Simulation summary

## In/F co-doped SrHfO3 perovskite (1 In replacing Hf and 1 F replacing O per 8 f.u.), lowest-energy config. found, stress = 0, SG P1, pseudocubic a ≤ b ≤ c
GGA-PBEsol results
remark: not checked against measurements; includes local shifts around the defects
mean polar displacement of Hf along a: 0.001 Å
mean polar displacement of Hf along b: 0.005 Å
mean polar displacement of Hf along c: 0.017 Å
ionic polarization from formal charges: 1.4 μC/cm²